{"compound": "Cu₃V", "space_group": "P6₃/mmc, #194", "method": "HISS", "remark": "not the ground state", "bulk modulus K [GPa]": 109}
{"compound": "Ni₂CaGeSi", "space_group": "P4/nmm, #129", "system": "with the lattice vectors of CaPt₂GeSi", "method": "r2SCAN", "bulk modulus K [GPa]": 48}
{"compound": "TaTiNb5Pd", "space_group": "Immm", "method": "PET-MAD-S 1.6 (machine-learned potential)", "bulk modulus K [GPa]": 142}
{"compound": "CdAl₅Sr₄", "space_group": "Amm2, #38", "method": "PBEsol", "bulk modulus K [GPa]": 24}
{"compound": "ordered HgS₀.₇₅Te₀.₂₅", "space_group": "Pm, #6", "method": "PBEsol", "bulk modulus K [GPa]": 53}
{"compound": "CoAu3", "space_group": "Pm-3m", "system": "on the lattice of CoPt3", "method": "HSE06", "remark": "doubtful: the run may have ended in a false, metastable or unconverged electronic or spin state", "bulk modulus K [GPa]": 271}
{"compound": "RuCrTa₂", "space_group": "P4/mmm, #123", "method": "PBEsol", "bulk modulus K [GPa]": 262}
{"compound": "Ta₄Ge₃P", "space_group": "R-3m, #166", "method": "PET-MAD-S 1.6 (machine-learned potential)", "bulk modulus K [GPa]": 146}
{"compound": "Ni₂PtCoSi₄", "space_group": "I4mm, #107", "system": "with the lattice vectors of CoPtNi₂Al₄", "method": "PBEsol", "bulk modulus K [GPa]": 150}
{"compound": "Rb2K2MgBi2", "space_group": "R-3m", "method": "MACE-MPA-0 (machine-learned potential)", "bulk modulus K [GPa]": 11}
{"compound": "SnCo₂Pt₅", "space_group": "I4/mmm, #139", "method": "MACE-MPA-0 (machine-learned potential)", "bulk modulus K [GPa]": 209}
{"compound": "Mg2GeO4", "space_group": "P-3m1", "observed": "Mg2GeO4 (olivine, Pnma): bulk modulus = 120 GPa (single crystal, 298 K, adiabatic)", "method": "PBEsol", "bulk modulus K [GPa]": 115}